Simulation summary

A neutral interstitial N atom in Ca₃Pd₂ (P4/mbm, No. 127) (30-atom cell) was studied in HSE06, where its density of electronic states g(E) within roughly 0.4 eV on either side of the Fermi level equals 0.332 states/eV per atom.
Te incorporated on the vanadium sublattice in α-divanadium pentoxide (Pmmn, No. 59) (1 in 8) was studied in HISS, where its calculated occupied-unoccupied gap equals 2.830 eV, its total spin magnetic moment of the cell equals 1 μB and its max. atomic spin moment m_s equals 0.748 μB.
Within HSE06, Hf₄NbCN₄ (R3m, No. 160) is found to have a density of electronic states g(E) within roughly 0.4 eV on either side of the Fermi level of 0.284 states/eV per atom.
A neutral Pt-site vacancy (site 2 of 7) in Co₃Pt₁₃ (Amm2, No. 38) (32-atom cell, Co-rich) was studied in r²SCAN, where its defect formation enthalpy ΔH_f equals 0.65 eV.
Zn substituting for Si (site 2 of 2) in SiO2 (Ibam) (1 in 12) was studied in CAM-B3LYP, where its calculated occupied-unoccupied gap equals 4.844 eV, its total spin magnetic moment of the cell equals 2 μB and its max. atomic spin moment m_s equals 0.723 μB.
Ge incorporated on the Sb sublattice in BaSb₂B₂O₇ (R32, No. 155) (1 in 8) was studied in HSE06, where its ΔE_sub equals 0.51 eV.
Within LDA, UGeTe (100) (I4/mmm, No. 139) (4.1 Å film) is found to have a magnetic moment of 0.65 μB per atom.
YAuSi (Cmc2₁, No. 36) was studied in PET-OMAD-S (machine-learned potential), where its compression modulus equals 95 GPa.
Within TM, a substitutional Sn atom in bcc gold (1 in 54) (remark: doubtful: it includes the strain energy of another functional's geometry) is found to have a ΔE_sub of -0.31 eV.
Within BEEF-vdW, La₂RhSn₄ (110) (Amm2, No. 38) (6.5 Å film) is found to have a density of electronic states g(E) within roughly 0.2 eV on either side of the Fermi level of 0.479 states/eV per atom.
Within HSE06, Sr₂HgAsSb (010) (Cmc2₁, No. 36) (16.7 Å film) is found to have a specific surface energy of 0.65 J/m².
In₂PbF₄ (I4/mmm, No. 139) was studied in rVV10, where its compression modulus equals 28 GPa.